formula; symmetry; case; experimental value; theory; remark; result
Al1 Co2 Cu5; #12; -; -; DFT (PBEsol); -; "near-Fermi-level density of states (DOS, window half-width ≈ 0.2 eV) 0.900 states/eV per atom; degree of spin polarisation around EF -56.34 %; highest spin moment of any atom 0.875 Bohr magnetons"
Ca1 Cu1 P2 Sr1; #36; -; -; DFT (PBEsol); -; near-Fermi-level density of states (DOS, window half-width ≈ 0.2 eV) 0.528 states/eV per atom
Ga1 Ti5; #65; -; -; DFT (LDA); -; near-Fermi-level density of states (DOS, window half-width ≈ 0.2 eV) 1.318 states/eV per atom
Al1 Nb1 Ti2; #123; -; -; DFT (r2SCAN); -; "near-Fermi-level density of states (DOS, window half-width ≈ 0.2 eV) 0.997 states/eV per atom; average electron speed at the Fermi level 3.589 10⁵ m/s; G_VRH 53.55 GPa; aggregate Young's modulus Y (VRH) 140.9 GPa; C11 168.6 GPa; C12 125.7 GPa"
Co1 Ga4 Sc5; #123; -; -; vdW-DF2; -; "near-Fermi-level density of states (DOS, window half-width ≈ 0.2 eV) 0.431 states/eV per atom; degree of spin polarisation around EF 9.63 %; highest spin moment of any atom 0.862 Bohr magnetons"
Re2 S4 Se2 Ti1; #156; P = 4 GPa; -; DFT (LDA); -; near-Fermi-level density of states (DOS, window half-width ≈ 0.2 eV) 0.667 states/eV per atom
Cr7 V1; #123; -; -; HSE12; -; near-Fermi-level density of states (DOS, window half-width ≈ 0.2 eV) 0.435 states/eV per atom
Ni1 Pt2 Ta1; #119; -; -; HISS+SOC; -; "near-Fermi-level density of states (DOS, window half-width ≈ 0.2 eV) 0.240 states/eV per atom; average electron speed at the Fermi level 7.085 10⁵ m/s; energy difference ΔE with respect to the Pmmn phase 71.15 meV atom⁻¹"
VB2; R-3m; -; -; hybrid DFT (HSE06); -; near-Fermi-level density of states (DOS, window half-width ≈ 0.2 eV) 0.121 states/eV per atom
D03 Fe₃Si; -; -4.5% [111] uniaxial strain; unstrained Fe3Si (Cu2MnAl type, Fm-3m): ordered moment 2.15 μB (for Fe, Fe II site); hybrid DFT (HSE06); -; "near-Fermi-level density of states (DOS, window half-width ≈ 0.2 eV) 0.222 states/eV per atom; degree of spin polarisation around EF 4.91 %; highest spin moment of any atom 2.927 Bohr magnetons"
Ir8 Ru1; #139; -; -; DFT (r2SCAN); -; near-Fermi-level density of states (DOS, window half-width ≈ 0.2 eV) 0.809 states/eV per atom
Ir1 Sn2; #225; -; -; LAK; -; "near-Fermi-level density of states (DOS, window half-width ≈ 0.2 eV) 0.377 states/eV per atom; average electron speed at the Fermi level 8.522 10⁵ m/s"
Al2 Hf1 O6 Sr1; #187; -; -; DFT (r2SCAN); -; near-Fermi-level density of states (DOS, window half-width ≈ 0.2 eV) 0.111 states/eV per atom
Hf4Ru3Zn; P4/mmm; -; -; DFT (r2SCAN); -; "near-Fermi-level density of states (DOS, window half-width ≈ 0.2 eV) 0.224 states/eV per atom; G_VRH 94.79 GPa; aggregate Young's modulus Y (VRH) 242.0 GPa; C11 345.8 GPa; C12 104.6 GPa; C13 113.9 GPa"
Co3 Mn1 Ru2; #12; with the lattice vectors of MnFe₂Co₃; -; hybrid DFT (HSE06); -; "near-Fermi-level density of states (DOS, window half-width ≈ 0.2 eV) 0.413 states/eV per atom; degree of spin polarisation around EF -12.19 %; highest spin moment of any atom 3.393 Bohr magnetons"
P2 Rh2 Y1; #129; -1% [001] uniaxial strain; -; DFT (PBEsol); -; "near-Fermi-level density of states (DOS, window half-width ≈ 0.2 eV) 0.502 states/eV per atom; ΔE vs. the undeformed cell 0.933 meV atom⁻¹; uniaxial tensile stress (negative in compression) -1.734 GPa"
Al2 Lu1 Ni1; #63; -; -; DFT (r2SCAN); -; near-Fermi-level density of states (DOS, window half-width ≈ 0.2 eV) 0.385 states/eV per atom
Cr1 Cu3; #221; -; -; BEEF-vdW; not the ground state; "near-Fermi-level density of states (DOS, window half-width ≈ 0.2 eV) 0.451 states/eV per atom; average electron speed at the Fermi level 5.358 10⁵ m/s; degree of spin polarisation around EF -15.93 %; highest spin moment of any atom 3.606 Bohr magnetons"
L12 LuPd₃; -; -; -; SCAN; -; "near-Fermi-level density of states (DOS, window half-width ≈ 0.2 eV) 0.593 states/eV per atom; average electron speed at the Fermi level 4.171 10⁵ m/s"
Sc2FeAlC; P4/mmm; at 3 GPa; -; r²SCAN+rVV10; -; near-Fermi-level density of states (DOS, window half-width ≈ 0.2 eV) 0.480 states/eV per atom
NbPtS2Se2; R3m; at 3 GPa; -; r²SCAN+rVV10; -; near-Fermi-level density of states (DOS, window half-width ≈ 0.2 eV) 0.481 states/eV per atom
C6 Si1 Sn3; #160; -; -; rev-vdW-DF2; -; near-Fermi-level density of states (DOS, window half-width ≈ 0.2 eV) 0.256 states/eV per atom
Al2 In3 P5; #12; biaxially strained by +2.4% in the (001) plane; -; GAM; -; near-Fermi-level density of states (DOS, window half-width ≈ 0.2 eV) 0.460 states/eV per atom
Al1 N1 Nb2; #194; biaxially strained by -2.4% in the (101̄0) plane; -; hybrid DFT (HSE06); -; "near-Fermi-level density of states (DOS, window half-width ≈ 0.2 eV) 0.198 states/eV per atom; ΔE vs. the undeformed cell 18.64 meV atom⁻¹; direction-averaged in-plane stress σip (positive for tension) -9.023 GPa"